Simulation summary

According to ωB97M-V//PBE0-D3(BJ), the gas-phase reaction SeH(SMe) → SeH + SMe (remark: not checked against measurements) has a bond dissociation enthalpy (BDE) at 298 K of 225.9 kJ/mol, a reaction Gibbs free energy at 298 K and 1 bar of 186 kJ/mol, a reaction Gibbs free energy at 500 K and 1 bar of 158 kJ/mol and a reaction Gibbs free energy at 700 K and 1 bar of 131 kJ/mol.